Simulation summary

Task: estimate the HSE06 hybrid DFT result for Sr6Te5Se (space group C2/m, no. 12).
Answer: formation energy from the elements -1.99 eV/atom

Task: estimate the DFT (PBEsol) result for AlGe2Sb (space group I-42d, no. 122) ((001) plane strained biaxially by +1.6%, remaining dimensions unchanged).
Answer: calculated VBM–CBM gap 0.00 eV

Q: What does HISS give for calcium zinc bromide (CaZnBr2) (space group R-3m, no. 166)?
A: The calculated direct band gap is 3.361 eV.

Task: estimate the optB88-vdW result for LaPd2Si (space group R-3m) (on the lattice of LaPd2Ga) (remark: without LO-TO splitting).
Answer: highest-frequency Γ mode without LO–TO splitting 231 cm-1

Task: estimate the HSE06 hybrid DFT result for magnesium titanium nitride (MgTiN2) (space group R-3m, no. 166) (P = 3 GPa).
Answer: lattice constant a 2.986 Å, unit-cell edge length c 14.83 Å, calculated density 4.361 g/cm³, mean nearest-neighbour distance 2.092 Å, min. N–1NN distance 2.062 Å and longest N–neighbour distance in the first coordination sphere 2.183 Å

Q: What does r2SCAN meta-GGA give for tin bismuth niobium oxide (Sn2BiNbO6) (space group R3, no. 146)?
A: The direction-averaged hole mass mh (harmonic mean) is 0.614 m₀.

Q: What does DFT (PBEsol) give for MoCu3 (space group Pm-3m) (on the lattice of MoZn3)?
A: The DOS near EF (about ±0.2 eV) is 1.725 states/eV per atom, the mean Fermi speed is 1.687 10⁵ m/s, the electron spin polarization in an energy window around EF is -49.58 % and the max. atomic spin moment ms is 0.945 Bohr magnetons.

Q: What does r2SCAN+D3(BJ) give for CuSnO3 (space group Pmma)?
A: The DOS near EF (about ±0.4 eV) is 0.219 states/eV per atom, the electron spin polarization in an energy window around EF is -93.58 % and the max. atomic spin moment ms is 0.697 Bohr magnetons.

Task: estimate the optPBE-vdW result for ZrAgGa (space group P63/mmc).
Answer: calculated VBM–CBM gap 0.00 eV

Task: estimate the DFT (PBEsol) result for LiCdInSe3 (space group Cm) (+2.4% biaxial strain in the (001) plane, other dimensions held).
Answer: E_strained − E_unstrained 7.766 meV/atom and direction-averaged in-plane stress σip (positive for tension) 1.861 GPa

Task: estimate the PET-MAD-S 1.6 (machine-learned potential) result for the Sr-Cu-In compound SrCuIn3 (space group I4mm, no. 107) (remark: without LO-TO splitting).
Answer: highest-frequency Γ mode without LO–TO splitting 197 cm-1

Q: What does r2SCAN+rVV10 give for tantalum nickel silicide (TaNi6Si4) (space group P-6m2, no. 187)?
A: The DOS near EF (about ±0.4 eV) is 0.443 states/eV per atom.

Task: estimate the HSE06 hybrid DFT result for calcium lanthanum nitride (CaLaN4) (space group C2, no. 5).
Answer: DOS near EF (about ±0.2 eV) 0.358 states/eV per atom

Task: estimate the r2SCAN meta-GGA result for the Zr-Ag-In compound Zr2AgIn (space group Cmmm, no. 65) (constrained to the Zr2ZnIn lattice).
Answer: mean nearest-neighbour distance 3.038 Å and average Ag-site bond length (12 nearest neighbors) 3.062 Å

Q: What does rSCAN give for the Mg-Sc-Al compound Mg3Sc4Al (space group P4/mmm, no. 123)?
A: The DOS near EF (about ±0.2 eV) is 0.871 states/eV per atom.

Q: What does r2SCAN+D3(BJ)-ATM give for the Li-Zn compound Li3Zn (space group Fm-3m, no. 225)?
A: The DOS near EF (about ±0.2 eV) is 0.421 states/eV per atom, the mean Fermi speed is 8.033 10⁵ m/s, the isotropically averaged Drude plasma energy is 7.072 eV and the bulk resistivity × MFP, directional mean is 8.772 10⁻¹⁶ Ω m².

Task: estimate the HSE12 result for scandium nitride (Sc2N) (space group P63mc, no. 186).
Answer: calculated VBM–CBM gap 0.00 eV

Q: What does DFT (PBEsol) give for rubidium cesium magnesium chloride (RbCsMgCl4) (space group I4mm, no. 107) (remark: without LO-TO splitting)?
A: The highest-frequency Γ mode without LO–TO splitting is 270 cm-1.

Q: What does PET-MAD-S 1.6 (machine-learned potential) give for Sr3NF3 (space group P21/m, no. 11)?
A: The bulk modulus K is 58 GPa.

Q: What does PET-OMAD-S (machine-learned potential) give for thallium gallium aluminum antimonide (Tl2Ga2AlSb5) (space group R3m, no. 160)?
A: The atomic volume is 31.8 Å³/atom.

Q: What does HSE06 hybrid DFT give for CoN (space group F-43m) (-4.5% uniaxial strain along [110])?
A: The calculated VBM–CBM gap is 0.00 eV.

Q: What does r2SCAN meta-GGA give for barium iron oxide (Ba2FeO3) (space group Immm, no. 71) (remark: doubtful)?
A: The lowest optical phonon frequency at Γ (imaginary shown as negative) is -44.21 cm-1.

Q: What does PBEsol+DMFT give for the Ca-Y-Rh compound CaYRh2 (space group Fm-3m, no. 225)?
A: The largest local d moment surviving at long times in the paramagnet is 0.028 Bohr magnetons, the largest instantaneous d-shell magnetic moment is 1.081 Bohr magnetons and the m*/m_band is 1.057.

Task: estimate the DFT-LDA result for B2 ZrRh.
Answer: DOS near EF (about ±0.2 eV) 0.950 states/eV per atom and mean Fermi speed 5.511 10⁵ m/s